First-principles data

- triclinic LiAgHgSnS3Te (P1, #1): r2SCAN ΔE_mix vs. Cm Ag2HgSnS3Te and Cm Li2HgSnS3Te -0.983 meV atom⁻¹